DFT results

r2SCAN-L predicts that Al4 Ca1 O7 in C2/c, #15 (element: Al) has a change of ²⁷Al's mean shielding with volume of 0.88 ppm per % and a largest ²⁷Al shielding span of 58 ppm.